BaAg2Al (R-3m) | PET-MAD-S 1.6 (machine-learned potential) (remark: without LO-TO splitting) | highest phonon wavenumber at q = 0 (without LO–TO splitting) 241 1/cm
ordered MnAlSi$_{0.25}$Ge$_{0.75}$ (I4mm, #107) | SevenNet-l3i5 (machine-learned potential) | polycrystalline shear wave velocity 2.887 km/s | elastic Debye temperature θ$_{D}$ 395.0 K
Zr3MoSi2 (Fmm2) | DFT-LDA (remark: doubtful: it includes the strain energy of another functional's geometry) | formation energy -0.69 eV/atom
Ga$_{2}$InP$_{3}$ (P3m1, #156), -0.8% (0001) biaxial strain | r²SCAN | strain perpendicular to the (0001) plane 0.341 %
Cl$_{6}$Na$_{2}$PbSn (R3, #146) | PBEsol+D3 (remark: without LO-TO splitting) | highest phonon wavenumber at q = 0 (without LO–TO splitting) 231 1/cm
Al$_{2}$InP$_{2}$Sb (P3m1, #156), +3.6% (0001) biaxial strain | r²SCAN | volume 26.2 Å^3/atom
CsNaO$_{3}$Sn$_{2}$ (C2, #5) | GGA-PBEsol | effective mass of electrons 0.70 m_0
W5Mo4 (I4/mmm), -2% biaxial strain in the (100) plane | GGA-PBEsol | lowest optical-branch frequency at the BZ center (negative for an imaginary mode) 123.5 1/cm
AgLi$_{2}$PSSe$_{3}$ (Cm, #8) | SevenNet-0 (machine-learned potential) (remark: doubtful: it relaxed to a cell whose proportions differ from the given one's by over 8%) | formation energy -0.59 eV/atom
ordered Mg$_{0.5}$Zn$_{1.5}$Ni (P6/mmm, #191), at the lattice parameters of MgPd$_{2}$Zn$_{3}$ | r²SCAN | magnetic moment 0.00 Bohr magnetons per atom
GaAl3SbAs3 (R3m), -3.6% uniaxial strain along [1-100], other dimensions held | GGA-PBEsol | energy relative to the unstrained structure 12.59 meV/atom | uniaxial stress (+ tensile, − compressive) -4.715 GPa
Al$_{3}$CuGaInO$_{8}$ (R3m, #160) | r²SCAN (remark: without LO-TO splitting) | highest phonon wavenumber at q = 0 (without LO–TO splitting) 782 1/cm
Ag$_{2}$Ga$_{2}$LaSr (P-3m1, #164), ε_[11-20] = +2.4%, uniaxial | DFT-LDA (remark: doubtful) | energy relative to the unstrained structure 2.040 meV/atom
Au6SnSb (Fm-3m) | PET-OMat-S (machine-learned potential) | formation energy 0.00 eV/atom
HgPb$_{6}$S$_{6}$Se (R3m, #160) | HSE | theoretical minimum vertical band gap 1.637 eV
ordered Si$_{0.5}$Ge$_{0.5}$O$_{2}$ (P1, #1) | r²SCAN | volume 13.0 Å^3/atom